α-quartz SiO2 in P3221, vacancy of O next to a vacancy of Si, net spin 0 μB at charge +2 and 1 μB at charge +1, in a metastable form at charge +2 | r2SCAN (remark: a lower electronic state was found; it has rearranged away from the named sites; one charge is never the lowest (negative U); an unsure charge correction; less sure for a partly filled level; one charge would lose its carrier to a band; such values missed their lab check) | E_rel (q = +1, from the q = +2 geometry) 3.83 eV